DFT results

Calculations on the reaction Al(CH3CH(CH2)CH3)3I* → Al(CH3CH(CH2)CH3)3* + I* on Al-terminated γ-TiAl(110) with harmonic transition-state theory on r2SCAN+rVV10//rev-vdW-DF2 (remark: the same calculation in rev-vdW-DF2 missed its lab check on barriers; the slab's lower magnetic state isn't used) yield a log10 of the forward rate constant in s⁻¹ (200 °C) of 9.4, a log10 of the forward rate constant in s⁻¹ (300 °C) of 10.0, a log10 of the forward rate constant in s⁻¹ (400 °C) of 10.5 and a log10 of the backward rate constant in s⁻¹ (300 °C, per site at unit coverages) of 10.0. With RPBE on rescaled r2SCAN geometries, we obtain for a free-standing 0.82 nm diameter [110] nanowire of WSi2 in I4/mmm (18 atoms per repeat, as W6Si12) (remark: partly reconstructed from the ideal cut) a density of states at the Fermi level of 0.628 states/(eV atom). Calculations on the reaction Li* + F* + HCl(g) → LiCl* + HF(g) at a top Li atom (originally bonded to 5 F) on LiF(100) (1.18 nm² surface cell) with rev-vdW-DF2//r2SCAN+rVV10 (remark: not checked against measurements) yield a reaction energy of the ligand's uptake of 0.36 eV. With transition-state theory on optB88-vdW//r2SCAN+rVV10, we obtain for the reaction C2H2N3* + H* → triazole at a full inhibitor layer of 1,2,4-triazole (bound by triazole + NH2* → C2H2N3* + NH3; 3.4 per nm²) on a-Si3N4 with 4.3 NH2/nm² and 4.3 NH/nm² (1.16 nm² supercell) (remark: r2SCAN+rVV10 missed its lab check on layers' densities and losses; a higher saddle may lie on the way; its edge-sharing tetrahedra may be unusually reactive; one patch of a glass that a learned potential made; the loss may only thin the layer; the slab has a lower form) a log10 of the net rate per site in s⁻¹, ignoring competing reactions (150 °C) of -24.9, a log10 of the net rate per site in s⁻¹, ignoring competing reactions (250 °C) of -16.8, a log10 of the net rate per site in s⁻¹, ignoring competing reactions (350 °C) of -11.3 and a log10 of the net rate per site in s⁻¹, ignoring competing reactions (450 °C) of -7.3. Calculations on the band of the antisymmetric Mo-O stretch of O bonded to Mo (mixed with the twist of NH2 bonded to Al and Mo; one mode per cell) at the reacting site after the step N-H* + MoO2Cl2 → N-MoO2Cl* + HCl on (10-10) face of AlN whose topmost Al atoms each carry one NH2 and whose topmost N atoms each carry one H (cell area 0.9 nm²) with r2SCAN+rVV10 (remark: the product may have lower forms) yield a mean length of the stretching bonds of 1.726 Å, a Cartesian force constant between the bond's two atoms (along the bond) of 40.5 eV/Å² and a share of the named motion in the band of 41 %. Calculations on an adsorbed Cp layer on the Si-terminated TaSi2(10-12) surface (surface cell area 1.53 nm²) with r2SCAN+rVV10//rev-vdW-DF2 (remark: not checked against measurements) yield a mean formation energy per adsorbate (4.6 per nm², against CH4(g) and H2(g)) of 6.42 eV, a mean formation energy per adsorbate (5.2 per nm², against CH4(g) and H2(g)) of 6.60 eV and a mean formation energy per adsorbate (5.9 per nm², against CH4(g) and H2(g)) of 6.80 eV. Calculations on the reaction H2O* + O* → 2 OH* on Si-terminated C49-TiSi2(021) (axes a < c < b) with harmonic transition-state theory on optB88-vdW//rev-vdW-DF2 (remark: the same calculation in rev-vdW-DF2 missed its lab check on barriers) yield a log10 of the forward rate constant in s⁻¹ (200 °C, per site at unit coverages) of 11.9, a log10 of the forward rate constant in s⁻¹ (300 °C, per site at unit coverages) of 11.8, a log10 of the forward rate constant in s⁻¹ (400 °C, per site at unit coverages) of 11.8 and a log10 of the backward rate constant in s⁻¹ (300 °C, per site at unit coverages) of 5.0. With r2SCAN+rVV10, we obtain for ZrCl4 adsorbed on bare Cu(100) (coverage 0.99 per nm², intact) a net Bader charge on the adsorbate of -0.50 e and a work function change on adsorption of 0.18 eV. Calculations on single Rh atom on unsupported graphene with a six-carbon hole (one ring) functionalized with H, one per rim atom on all 6 rim atoms (at the saddle point for penetration through the sheet) with r2SCAN+rVV10 yield a distance from the sheet's mid-plane of 0.40 Å, a Bader charge of Rh of 0.24 e, a Hirshfeld moment of Rh of 0.22 μB, a net spin moment of 1 μB, a shortest Rh-H distance of 1.59 Å and a shortest Rh-C distance of 2.02 Å. With r2SCAN ΔSCF on r2SCAN+rVV10 geometries, we obtain for an N atom (in C6H19N3Si; bonded to H, 2 C and Si) of reacted SiH(NMe2)3 (rearranged) on O-covered Ir(111) (0.25 ML, fcc sites, 2×2) (0.98 nm⁻² coverage) (remark: its lab check passed, but had no case like this; other products may be lower; the hole is probably overscreened in this small cell) a core-level N 1s binding energy (from the Fermi level, calibrated to one measured line) of 400.78 eV. With r2SCAN+rVV10, we obtain for anatase TiO2 with 4 Sc for Ti and 4 Ta for Ti in 8 formula units (lowest arrangement found, stress-free, space group P2/c) (remark: not checked against measurements) a shortest lattice constant of 3.925 Å, a middle lattice constant of 3.925 Å, a longest lattice constant of 10.184 Å, a volume per formula unit of 39.21 Å³ and a largest displacement from an ideal site of 0.09 Å. With B2GP-PLYP-D3(BJ)//ωB97X-D3(BJ), we obtain for the gas-phase ion-pair formation e⁻ + IrCp(C2H4)2 → IrCp(C2H4)⁻ + C2H4⁺ + e⁻ (remark: not checked against measurements) a thermochemical threshold energy at 0 K of 11.68 eV. With DFT-r2SCAN, we obtain for V_O + 2 H near the a-Al2O3/a-SiO2 interface (2.1 Å into the a-Al2O3 from interface 1) (remark: one site in one model; shallow levels aren't counted; the passivant doesn't stay bonded at the defect) a stable charge with the Fermi level at the VBM of amorphous Al2O3 of 4 e and a stable charge with the Fermi level at the CBM of amorphous Al2O3 of 0.00 e. With DFT-r2SCAN, we obtain for a Zn atom (bonded to 4 O; 2.37 Å from the defect) at an O vacancy holding two H (charge +2; as one H on metal and a hydroxyl; the missing O was bonded to 1 In, 1 Ga and 2 Zn; nearest metals Zn at 1.7 Å, Ga at 2.0 Å, Zn at 2.1 Å, In at 3.0 Å and Ga at 3.4 Å) in amorphous In-Ga-Zn oxide (In:Ga:Zn = 3:1:2) (remark: not checked against measurements; a learned potential made the glass; includes a lasting rearrangement of the glass; without the cell's charged background, about 0.2 eV higher per unit of positive charge; with the core hole its sign may differ) an initial-state Zn 1s binding-energy shift (relative to its element's mean in the defect-free film) of -0.15 eV and an initial-state Zn 1s binding-energy shift (relative to the same atom without the defect) of -0.41 eV. With r2SCAN+rVV10, we obtain for a freestanding (011)-oriented ZrO2 thin film 8 cation layers thick, cut from the ferroelectric orthorhombic Pca2_1 phase (polar axis ∥ c, biaxial strain ε = +3%, 1 × (OH⁻ on the +P face, H⁺ on the −P face) added per 40 Å² surface cell) (remark: not checked against measurements; includes the effect of the field from its faces' net charge) an excess stress per face along the cell's 5.43 Å edge (positive if tensile) of -0.09 N/m, an excess stress per face perpendicular to the cell's 5.43 Å edge (positive if tensile) of 3.25 N/m and a magnitude of the shear excess stress per face along the cell's 5.43 Å edge of 0.13 N/m. Calculations on an In atom (bonded to 4 O; 2.67 Å from the defect) at interstitial H (charge -1; as H on metal; nearest metals Ga at 1.6 Å, In at 2.5 Å, In at 2.7 Å, Ga at 3.2 Å and Ga at 3.3 Å) in amorphous InGaZnO_x (In/Ga/Zn molar ratio 3/2/1) with HSE06 on r2SCAN geometries (remark: such values missed their lab check, which had only other elements; a learned potential made the glass; usually not the lowest form at this charge; includes a lasting rearrangement of the glass; the sign means little, as η is near 1) yield a quadrupole coupling C_Q of ¹¹⁵In of 221 MHz. Calculations on a Pt-on-Hf substitution (Pt_Hf) in HfO4Zr in Pc (total magnetic moment 1 μB for q = -5 and 0 μB for q = -6) with DD-r2SCAN + one-dimensional multiphonon theory with HSE06 coupling (remark: it has rearranged away from the named sites; one charge is never the lowest (negative U); an unsure charge correction; the repulsion is overstated; such values missed their lab check badly, and real capture can be far faster) yield a direct multiphonon capture cross-section at 300 K (electron capture at charge -5) of 1.2e-23 cm². With RPBE on r2SCAN geometries, we obtain for Ag_Al at the unstable stacking fault along the 1/6[11-2] slip path on (111) in Al in Fm-3m (remark: not checked against measurements) a segregation energy (on the site nearest the fault plane, negative if bound) of -0.009 eV. Calculations on an adlayer of atomic H on Si-terminated PtSi(011) (axes b < a < c) (1.58 nm² cell) with rev-vdW-DF2 (remark: the surface itself rearranges) yield a work function (23.4 per nm²) of 4.50 eV and a mean Bader charge per adsorbate (23.4 per nm²) of -0.25 e. With DFT-HSE06, we obtain for an O vacancy with added H near the interface of amorphous HfO2 on amorphous SiO2 (1.2 Å into the amorphous HfO2 from interface 1) (remark: one site in one model; a nearby site is lower; a lower state of another sort isn't counted; a lower structure may be missing; the passivant doesn't stay bonded at the defect; includes a wider rearrangement of the stack; not checked against measurements) a passivation reaction energy (negative if exothermic) exchanging atoms with H2 molecules (Fermi level at mid-gap of amorphous HfO2) of -0.76 eV. Calculations on the reaction [C5H9O2]* + HfCl4 → Cl* + [C5H9O2]HfCl3 at a full inhibitor layer of pivalic acid (bound by tBuCOOH + OH* → C5H9O2* + H2O; 2.8 per nm²) on amorphous SiO2 surface bearing 4.1 OH groups per nm² (lateral cell area 1.45 nm², under 10 Pa of gas) with transition-state theory on HSE06-D3(BJ)//r2SCAN+rVV10 (remark: not checked against measurements; a higher saddle may lie on the way; one patch of a glass that a learned potential made; the slab has a lower form; with estimated vibrations) yield a log10 of the rate constant of the reaction from the adsorbed state in s⁻¹ (250 °C) of 1.1. Calculations on interstitial O (1.5 Å into the amorphous HfO2 from the electrode's outer plane; nearest its centre are O at 0.0 Å, Ti at 1.9 Å and Ti at 1.9 Å) in a stack of TiN(001)/amorphous HfO2/TiN(001) with an excess of 5.2 O atoms nm⁻² with PBEsol on r2SCAN geometries (remark: atoms' shifts narrowly missed their lab check; one small model of the interface; the stack has a lower, rebuilt form; includes a wider rearrangement of the stack; atoms move off their sites) yield an initial-state O 1s binding-energy shift caused by the defect (one atom 2.6 Å from the defect's centre) of -0.08 eV, an initial-state N 1s binding-energy shift caused by the defect (one atom 2.6 Å from the defect's centre) of -0.14 eV, an initial-state O 1s binding-energy shift caused by the defect (one atom 2.9 Å from the defect's centre) of -0.01 eV, an initial-state O 1s binding-energy shift caused by the defect (one atom 3.2 Å from the defect's centre) of -0.20 eV, an initial-state Ti 2p binding-energy shift caused by the defect (one atom 3.3 Å from the defect's centre) of -0.30 eV and an initial-state O 1s binding-energy shift caused by the defect (one atom 3.3 Å from the defect's centre) of 0.02 eV. With DD-PBE0, we obtain for vacant O site in amorphous In–Ga–Zn oxide (In:Ga:Zn = 1:2:1) (sample size 32 (sites that can act as electron traps), Fermi level at E_C) (remark: a learned potential made the glass; not checked against measurements) a share of sites whose stable charge is 0 of 100 %. With harmonic transition-state theory on rev-vdW-DF2, we obtain for the reaction Ti(NH3)(Cp)* → Ti(Cp)* + NH3* on N/Ti-terminated TiN(100) (remark: this method missed its lab check on barriers; the saddle has no imaginary mode on a rigid slab) a log10 of the forward rate constant in s⁻¹ (200 °C) of 7.3, a log10 of the forward rate constant in s⁻¹ (300 °C) of 8.3, a log10 of the forward rate constant in s⁻¹ (400 °C) of 9.0 and a log10 of the backward rate constant in s⁻¹ (300 °C, per site at unit coverages) of 9.7. Calculations on a free-standing β-Ga2O3 (001) slab (C2/m phase) with 5 cation layers (Miller indices referred to a 12.2 × 3.0 × 5.8 Å cell, clean surface) with one-shot HSE06 on r2SCAN+rVV10 orbitals and geometries (remark: this method missed its lab check; the k-mesh can miss a band edge) yield an ionisation energy (from the bulk band edge, face with the higher vacuum level) of 9.43 eV and an ionisation energy (from the bulk band edge, face with the lower vacuum level) of 9.29 eV. With PBE0-D3(BJ)/SMD//B3LYP-D4, we obtain for the aqueous cleavage of the B-O bond of B(OH)F-OSi(OH)3 (a cluster model of borosilicate glass) by HF (3 further explicit waters, etchant at 1 mol/L, associative path) (remark: this method missed its lab check; in ωB97M-V/SMD it lies below a neighboring minimum, so is no barrier from that side) a Gibbs energy of the second transition state relative to the separated reactants (H transfer, 25 °C) of 6.3 kJ/mol. Calculations on the aqueous cleavage of the Si-C bond of Si(OH)3-CH=CH2 (a cluster model of a low-k film, as made or after a plasma) by HF (microsolvated by 3 extra waters, 1 mol/L etchant, associative route) with ωB97M-V/C-PCM//B3LYP-D4 (remark: this method missed its lab check) yield a Gibbs energy of the reactant complex relative to the separated reactants (25 °C) of 18.1 kJ/mol, a Gibbs energy of the first transition state relative to the separated reactants (Si-F forms and H transfer, 25 °C) of 69.8 kJ/mol, a Gibbs energy of the intermediate relative to the separated reactants (adduct, 25 °C) of 66.3 kJ/mol, a Gibbs energy of the second transition state relative to the separated reactants (Si-C breaks and H transfer, 25 °C) of 143.1 kJ/mol and a Gibbs energy of the product complex relative to the separated reactants (25 °C) of -94.1 kJ/mol. Calculations on As on Ga's site next to Be on Ga's site in zinc-blende GaAs in F-43m (charge -1, Cs symmetry) with DFT-r2SCAN yield a mean distance from Be to 4 As neighbours (for the defect's Be, 64-site cell, one k-point) of 2.299 Å and a net spin moment of 0 μB. Calculations on slip by 1/2[1-10] on the (111) plane in GaSb in F-43m (shuffle set, free-hole concentration of 2×10²⁰ cm⁻³) with DFT-r2SCAN (remark: not checked against measurements) yield a unstable stacking fault energy (also relaxed sideways) of 989 mJ/m² and a fraction of the slip at the energy's maximum (also relaxed sideways) of 0.5. With BEEF-vdW on rescaled rev-vdW-DF2 geometries, we obtain for As in place of one Ni atom 1.7 Å below the Ni/Si-terminated NiSi(111) surface (axes b < a < c) (remark: the same calculation in rev-vdW-DF2 missed its lab check on pure metals; metastable, as the impurity lies over 1 eV lower away from the site; reference state: metastable, as a structure with a displaced host atom lies over 1 eV lower) a segregation energy (from the like site 4.0 Å deep, negative if this site is favored) of -0.64 eV. Calculations on Al0.67Sc0.33N (wurtzite), Zn content 4.17% and Si content 4.17% of cation sites (zero stress, single Al28Sc16Si2Zn2N48 SQS, monodomain state) with r2SCAN+rVV10 (remark: not checked against measurements) yield a piezoelectric constant e33 of 2.48 C/m², a piezoelectric constant e31 of -0.72 C/m², a piezoelectric constant e15 of -0.26 C/m² and a piezoelectric constant e31,f of a clamped film of -2.30 C/m². With PBEsol on HSE06 geometries, we obtain for a F–Li defect pair (F_O–Li_Zn) in GaInO4Zn in P2/m (Ga and Zn ordered in rows, charge +2, spin 1, on the O site with 3 In and 1 Zn at a mean 2.12 Å, about C1 symmetry, nucleus: Zn with 4 O at 1.93 to 1.99 Å, 2.55 Å from the atom with the most spin) (remark: the isotropic part lacks core polarization) an isotropic ⁶⁷Zn hyperfine coupling a of -6.11 MHz and an axial ⁶⁷Zn hyperfine coupling b (A∥ = a + 2b) of 1.79 MHz.